DFT results

DFT (r2SCAN) run on α-aluminum oxide, tungsten substitutional on aluminum (WAl), net charge +3 e finished: on-site force constant of W along the softest direction = 43.3 eV/Å², on-site force constant of W along the intermediate principal axis = 49.0 eV/Å², largest eigenvalue of the on-site force-constant matrix of W = 49.0 eV/Å²